Simulation summary

single adatom of Ru at a step of type A (square microfacet) on Ru(0001), its edge row having Zn in every third site | transition-state theory on RPBE with PBEsol's prefactor (remark: the same calculation in r2SCAN+rVV10 missed its lab check on barriers; the adatom is metastable, as it's lower once it enters or rearranges the surface; the added element's arrangement is assumed) | Γ_edge per path for hops along the step foot at 25 °C: 1.1e-12 s⁻¹ | Γ_edge per path for hops along the step foot at 100 °C: 1.2e-07 s⁻¹ | Γ_edge per path for hops along the step foot at 250 °C: 0.060 s⁻¹ | Γ_edge per path for hops along the step foot at 400 °C: 88 s⁻¹
lone iridium adatom at a B step on Ir(111) whose edge has ruthenium in every second site | transition-state theory on r2SCAN+rVV10 with PBEsol's prefactor (remark: this method missed its lab check on barriers; the slab's magnetism may be an artefact; the added element's arrangement is assumed) | Γ_edge per path for hops along the step foot at 25 °C: 4.5e-05 s⁻¹ | Γ_edge per path for hops along the step foot at 100 °C: 0.088 s⁻¹ | Γ_edge per path for hops along the step foot at 250 °C: 500 s⁻¹ | Γ_edge per path for hops along the step foot at 400 °C: 60000 s⁻¹
Cu self-adatom at a close-packed step on Cu(100), Mn impurities filling alternate edge positions | transition-state theory on r2SCAN+rVV10 with PBEsol's prefactor (remark: this method missed its lab check on barriers; the added element's arrangement is assumed) | Γ_edge per path for hops along the step foot at 25 °C: 62000 s⁻¹ | Γ_edge per path for hops along the step foot at 100 °C: 2.3e+06 s⁻¹ | Γ_edge per path for hops along the step foot at 250 °C: 1.4e+08 s⁻¹ | Γ_edge per path for hops along the step foot at 400 °C: 1.3e+09 s⁻¹
Mo self-adatom at a close-packed step on Mo(110), W impurities filling alternate edge positions | transition-state theory on PBEsol with r2SCAN+rVV10's prefactor (remark: the same calculation in r2SCAN+rVV10 missed its lab check on barriers; the added element's arrangement is assumed) | Γ_edge per path for hops along the step foot at 25 °C: 1.3 s⁻¹ | Γ_edge per path for hops along the step foot at 100 °C: 420 s⁻¹ | Γ_edge per path for hops along the step foot at 250 °C: 290000 s⁻¹ | Γ_edge per path for hops along the step foot at 400 °C: 1.1e+07 s⁻¹
one adsorbed cobalt atom at a step with a triangular microfacet (B type) on the (111) surface of platinum | transition-state theory on r2SCAN+rVV10 with PBEsol's prefactor (remark: this method missed its lab check on barriers; the slab's magnetism may be an artefact) | Γ_edge per path for hops along the step foot at 25 °C: 1.3e+06 s⁻¹ | Γ_edge per path for hops along the step foot at 100 °C: 2.1e+07 s⁻¹ | Γ_edge per path for hops along the step foot at 250 °C: 5.3e+08 s⁻¹ | Γ_edge per path for hops along the step foot at 400 °C: 3.1e+09 s⁻¹
single Ir atom adsorbed at a close-packed step of Rh(100) | transition-state theory on RPBE with PBEsol's prefactor (remark: the same calculation in r2SCAN+rVV10 missed its lab check on barriers) | Γ_edge per path for hops along the step foot at 25 °C: 0.023 s⁻¹ | Γ_edge per path for hops along the step foot at 100 °C: 16 s⁻¹ | Γ_edge per path for hops along the step foot at 250 °C: 29000 s⁻¹ | Γ_edge per path for hops along the step foot at 400 °C: 1.8e+06 s⁻¹